First-principles data

Calculations on Pt_Ir in orthorhombic PdCoIr2Si8 [Cmmm, no. 65] (1/4 substitution) with DFT (r2SCAN) yield a density of states within about 0.4 eV of the Fermi level of 0.219 states/eV per atom.
Calculations on In_Pb in cubic Li3Pb [Fm-3m, no. 225] (1/8 substitution) with DFT-PBE yield a density of states within about 0.4 eV of the Fermi level of 0.319 states/eV per atom.
With PBE+D3(BJ), we obtain for tetragonal ZnSiBi2 [I-42d, no. 122] a density of states within about 0.4 eV of the Fermi level of 0.096 states/eV per atom.
Calculations on tetragonal V5B2Si [I4/mcm, no. 140] with rSCAN yield a density of states within about 0.4 eV of the Fermi level of 0.391 states/eV per atom.
Calculations on monoclinic Si5C [C2/m, no. 12] with GFN1-xTB (tight binding) yield a density of states within about 0.4 eV of the Fermi level of 0.138 states/eV per atom.
Calculations on Bi substituting for Si (site 4 of 4) in Sn2Si4C5Ge [P3m1] (25% Bi) with DFT (r2SCAN) yield a density of states within about 0.4 eV of the Fermi level of 0.055 states/eV per atom.
Calculations on monoclinic HfVSe4 [P2_1/c, no. 14] with DFT-PBEsol yield a density of states within about 0.4 eV of the Fermi level of 0.471 states/eV per atom, a spin polarisation near the Fermi level of 66.32 % and a largest spin moment on one atom of 1.161 μB.
Calculations on a neutral H interstitial in TaW3Si8 [C2/m] (36-atom cell) with WC yield a density of states within about 0.4 eV of the Fermi level of 0.187 states/eV per atom.
With WC, we obtain for a neutral Ni vacancy in B20 NiSi [P213] (32-atom cell) a density of states within about 0.4 eV of the Fermi level of 0.374 states/eV per atom.
Calculations on Hg_In (site 2 of 2) in orthorhombic In3AlN2P2 [Cmm2, no. 35] (Hg doping level: 16.7%) with DFT-PBE yield a density of states within about 0.4 eV of the Fermi level of 0.161 states/eV per atom.
Calculations on trigonal In2GaTe3 [P-3m1, no. 164] with rSCAN yield a density of states within about 0.4 eV of the Fermi level of 0.415 states/eV per atom.
Calculations on neutral V_Cu in rhombohedral CuZn [R-3m, no. 166] (32 atoms/cell) with DFT-PBEsol yield a density of states within about 0.4 eV of the Fermi level of 0.281 states/eV per atom.
With WC, we obtain for trigonal Sn2SiGe3 [P3m1, no. 156] a density of states within about 0.4 eV of the Fermi level of 0.092 states/eV per atom.
With DFT-PBE, we obtain for LiAg3 [P63/mmc] a density of states within about 0.4 eV of the Fermi level of 0.301 states/eV per atom.
With PBE+D3(BJ), we obtain for neutral Se_W (site 1 of 2) in orthorhombic TaW2MoSe8 [Pmm2, no. 25] (24 atoms/cell) a density of states within about 0.4 eV of the Fermi level of 0.260 states/eV per atom.
With SCAN, we obtain for Ru_Co in B2 cobalt aluminide (Ru doping level: 25%) (remark: doubtful: the average over energy may be far from the value at the Fermi level itself, and can even change the other way) a density of states within about 0.4 eV of the Fermi level of 0.245 states/eV per atom.
Calculations on L1₁-ordered PtCu with DFT (r2SCAN) (remark: doubtful) yield a density of states within about 0.4 eV of the Fermi level of 0.456 states/eV per atom.
With LDA (VWN), we obtain for 1T-titanium diselenide a density of states within about 0.4 eV of the Fermi level of 0.337 states/eV per atom.
With TPSS, we obtain for rhombohedral Hf4N3 [R3m, no. 160] (remark: doubtful: the average over energy may be far from the value at the Fermi level itself, and can even change the other way) a density of states within about 0.4 eV of the Fermi level of 0.419 states/eV per atom.
Calculations on Pd_Pt (site 2 of 3) in trigonal Pt3NiAl6 [P3m1, no. 156] (1/9 substitution) with r²SCAN+SOC yield a density of states within about 0.4 eV of the Fermi level of 0.201 states/eV per atom.
With optB86b-vdW, we obtain for rhombohedral MoW2C3 [R32, no. 155] a density of states within about 0.4 eV of the Fermi level of 0.178 states/eV per atom and an energy of mixing from WC and MoC in the P-6m2 structure of -0.603 meV/atom.
Calculations on hexagonal Ni4InSb [P-6m2, no. 187] with DFT-PBE yield a density of states within about 0.4 eV of the Fermi level of 0.654 states/eV per atom.
With optB88-vdW, we obtain for neutral V_Pb (next to 4 Ge) in tetragonal GePb2 [I-4m2, no. 119] (30 atoms/cell) a density of states within about 0.4 eV of the Fermi level of 0.460 states/eV per atom.
Calculations on covellite CuS [P63/mmc] with PBEsol+D3 yield a density of states within about 0.4 eV of the Fermi level of 0.295 states/eV per atom.
Calculations on trigonal ZrTa5C6 [P-3m1, no. 164] with DFT-PBEsol yield a density of states within about 0.4 eV of the Fermi level of 0.297 states/eV per atom, a shear modulus (Hill average) of 225.8 GPa, a Young's modulus (Hill average) of 550.2 GPa, an elastic constant C11 of 611.9 GPa, an elastic constant C12 of 161.2 GPa and an elastic constant C13 of 202.3 GPa.
With DFT-PBEsol, we obtain for neutral Ge_Si in tetragonal WGeSi [I4mm, no. 107] (27 atoms/cell) a density of states within about 0.4 eV of the Fermi level of 0.203 states/eV per atom.
With optB88-vdW, we obtain for Br_Te in rhombohedral PbSnSe2Te [R3m, no. 160] (1/7 substitution) a density of states within about 0.4 eV of the Fermi level of 0.488 states/eV per atom.
Calculations on Ag substituting for Pt (next to 4 Fe and 8 Ni) in Fe4Pt5Ni7 [P-4m2] (20% Ag) with DFT (r2SCAN) yield a density of states within about 0.4 eV of the Fermi level of 0.636 states/eV per atom, a spin polarisation near the Fermi level of -57.87 %, a net spin moment of the cell of 19.83 μB and a largest spin moment on one atom of 3.373 μB.
Calculations on In_Si (next to 4 Co, 2 Pt and 2 Si) in orthorhombic CoPtSi2 [Pmc2_1, no. 26] (In doping level: 6.25%) with DFT-PBEsol yield a density of states within about 0.4 eV of the Fermi level of 0.303 states/eV per atom.
With PBE+D3(BJ), we obtain for orthorhombic Cu2SeTe [Pmm2, no. 25] a density of states within about 0.4 eV of the Fermi level of 0.434 states/eV per atom.
With AM05, we obtain for W substituting for Zr in Zr2TaC2N [I4/mmm] (1 in 10) a density of states within about 0.4 eV of the Fermi level of 0.299 states/eV per atom.
Calculations on Pt substituting for Ni in L10 NiCu [P4/mmm] (12.5% Pt) with DFT (LDA) (remark: doubtful: the average over energy may be far from the value at the Fermi level itself, and can even change the other way) yield a density of states within about 0.4 eV of the Fermi level of 1.049 states/eV per atom.